Computed values

Formula  Symmetry  Theory  Atomic volume [A^3/atom]
La2Rh3C2  C2/m  r2SCAN  18.3
triclinic Nb<sub>2</sub>SiO<sub>5</sub>  P-1, #2  r2SCAN+rVV10  11.7